DFT results

compound, case, method, Ni–N(ring) Wiberg bond index, nickel–water Wiberg bond order (WBO)
[Ni(C6H5N3)2(H2O)4]2+ in water, "octahedral, triplet, ligand bound by 2 ring N, protonated at ring N ×2; ligand, in any protonation state: benzotriazole", ωB97M-V/SMD//B3LYP-D4 with no outer waters, 0.22, 0.15